{"compound": "Al5O3N3", "space_group": "Pmm2", "system": "electrons", "method": "HSE06 + SOC", "Seebeck coefficient at 300 K and a carrier concentration of 1e+18 cm⁻³ [μV K⁻¹]": -421, "Seebeck coefficient at 300 K and a carrier concentration of 1e+19 cm⁻³ [μV K⁻¹]": -230, "Seebeck coefficient at 300 K and a carrier concentration of 1e+20 cm⁻³ [μV K⁻¹]": -88, "Seebeck coefficient at 300 K and a carrier concentration of 1e+21 cm⁻³ [μV K⁻¹]": -35}
{"compound": "Cd3Te2Se", "space_group": "Cc, monoclinic", "system": "n-type conduction", "method": "r2SCAN + SOC", "Seebeck coefficient at 300 K and a carrier concentration of 1e+18 cm⁻³ [μV K⁻¹]": -194, "Seebeck coefficient at 300 K and a carrier concentration of 1e+19 cm⁻³ [μV K⁻¹]": -63}
{"compound": "Na2SiO2(OH)2·4H2O", "space_group": "P-1, triclinic", "system": "n-type conduction", "method": "HSE06 + SOC", "Seebeck coefficient at 300 K and a carrier concentration of 1e+18 cm⁻³ [μV K⁻¹]": -410, "Seebeck coefficient at 300 K and a carrier concentration of 1e+19 cm⁻³ [μV K⁻¹]": -219, "Seebeck coefficient at 300 K and a carrier concentration of 1e+20 cm⁻³ [μV K⁻¹]": -71}
{"compound": "Ag2MgSiSe3S", "space_group": "Cm", "system": "holes", "method": "HSE06 + SOC", "Seebeck coefficient at 300 K and a carrier concentration of 1e+18 cm⁻³ [μV K⁻¹]": 567, "Seebeck coefficient at 300 K and a carrier concentration of 1e+19 cm⁻³ [μV K⁻¹]": 372, "Seebeck coefficient at 300 K and a carrier concentration of 1e+20 cm⁻³ [μV K⁻¹]": 195, "Seebeck coefficient at 300 K and a carrier concentration of 1e+21 cm⁻³ [μV K⁻¹]": 65}
{"compound": "BaLaCuTe2Se", "space_group": "Cmcm, orthorhombic", "system": "n-type conduction", "method": "HSE06 + SOC", "Seebeck coefficient at 300 K and a carrier concentration of 1e+18 cm⁻³ [μV K⁻¹]": -401, "Seebeck coefficient at 300 K and a carrier concentration of 1e+19 cm⁻³ [μV K⁻¹]": -210, "Seebeck coefficient at 300 K and a carrier concentration of 1e+20 cm⁻³ [μV K⁻¹]": -67}
{"compound": "calciotantite (CaTa4O11)", "system": "n-type conduction", "method": "HSE06 + SOC", "Seebeck coefficient at 300 K and a carrier concentration of 1e+18 cm⁻³ [μV K⁻¹]": -642, "Seebeck coefficient at 300 K and a carrier concentration of 1e+19 cm⁻³ [μV K⁻¹]": -444, "Seebeck coefficient at 300 K and a carrier concentration of 1e+20 cm⁻³ [μV K⁻¹]": -254, "Seebeck coefficient at 300 K and a carrier concentration of 1e+21 cm⁻³ [μV K⁻¹]": -93}
{"compound": "K3LiP2O7", "space_group": "C222_1, orthorhombic", "system": "mobile holes (h⁺)", "method": "r2SCAN + SOC", "remark": "The holes are so heavy that they may hop rather than move in bands, which the calculation assumes", "Seebeck coefficient at 300 K and a carrier concentration of 1e+18 cm⁻³ [μV K⁻¹]": 768, "Seebeck coefficient at 300 K and a carrier concentration of 1e+19 cm⁻³ [μV K⁻¹]": 570, "Seebeck coefficient at 300 K and a carrier concentration of 1e+20 cm⁻³ [μV K⁻¹]": 372, "Seebeck coefficient at 300 K and a carrier concentration of 1e+21 cm⁻³ [μV K⁻¹]": 175}
{"compound": "indium orthoniobate", "space_group": "C2/m, monoclinic", "system": "mobile holes (h⁺)", "method": "r2SCAN + SOC", "Seebeck coefficient at 300 K and a carrier concentration of 1e+18 cm⁻³ [μV K⁻¹]": 698, "Seebeck coefficient at 300 K and a carrier concentration of 1e+19 cm⁻³ [μV K⁻¹]": 500, "Seebeck coefficient at 300 K and a carrier concentration of 1e+20 cm⁻³ [μV K⁻¹]": 302, "Seebeck coefficient at 300 K and a carrier concentration of 1e+21 cm⁻³ [μV K⁻¹]": 112}
{"compound": "CuScAs2O7", "space_group": "C2, monoclinic", "system": "mobile holes (h⁺)", "method": "HSE06 + SOC", "Seebeck coefficient at 300 K and a carrier concentration of 1e+18 cm⁻³ [μV K⁻¹]": 749, "Seebeck coefficient at 300 K and a carrier concentration of 1e+19 cm⁻³ [μV K⁻¹]": 551, "Seebeck coefficient at 300 K and a carrier concentration of 1e+20 cm⁻³ [μV K⁻¹]": 353, "Seebeck coefficient at 300 K and a carrier concentration of 1e+21 cm⁻³ [μV K⁻¹]": 158}
{"compound": "half-Heusler TaFeSb", "system": "n-type conduction", "method": "r2SCAN + SOC", "remark": "The undoped crystal's own electrons and holes change the coefficient by 10 μV/K or more up to 10¹⁸ per cm³ at 900 K, and the second set's often at heavier doping and lower temperature too. Those values hang on the gap, and on giving electrons and holes the same relaxation time. HSE06 gives these bands a gap of 1.57 eV", "Seebeck coefficient at 300 K and a carrier concentration of 1e+18 cm⁻³ [μV K⁻¹]": -471, "Seebeck coefficient at 300 K and a carrier concentration of 1e+19 cm⁻³ [μV K⁻¹]": -276, "Seebeck coefficient at 300 K and a carrier concentration of 1e+20 cm⁻³ [μV K⁻¹]": -109, "Seebeck coefficient at 300 K and a carrier concentration of 1e+21 cm⁻³ [μV K⁻¹]": -21}
{"compound": "AgGa3As2Se2", "space_group": "P-4m2", "system": "electrons", "method": "HSE06 + SOC", "Seebeck coefficient at 300 K and a carrier concentration of 1e+18 cm⁻³ [μV K⁻¹]": -189, "Seebeck coefficient at 300 K and a carrier concentration of 1e+19 cm⁻³ [μV K⁻¹]": -61}
{"compound": "Y3InC", "space_group": "Pm-3m, cubic", "system": "mobile holes (h⁺)", "method": "HSE06 + SOC", "Seebeck coefficient at 300 K and a carrier concentration of 1e+18 cm⁻³ [μV K⁻¹]": -37, "Seebeck coefficient at 300 K and a carrier concentration of 1e+19 cm⁻³ [μV K⁻¹]": -34, "Seebeck coefficient at 300 K and a carrier concentration of 1e+20 cm⁻³ [μV K⁻¹]": 3, "Seebeck coefficient at 300 K and a carrier concentration of 1e+21 cm⁻³ [μV K⁻¹]": 38}